With r²SCAN, we obtain for Mg2Hg2OF6 in Pmmn a calculated band gap of 2.43 eV.

With HSE06@PBE, we obtain for Ga8TeSe7 in P3m1, trigonal ([11-20] axis strained by +1.5%, remaining dimensions unchanged) a calculated band gap of 1.10 eV.

Calculations on HfN in F-43m, cubic with MS2 yield a calculated band gap of 0.00 eV. In experiments on HfN (Fm-3m), the band gap is 0 eV (a metal, no gap).

With LDA, we obtain for Mn2NAs in P-6m2, hexagonal a calculated band gap of 0.00 eV.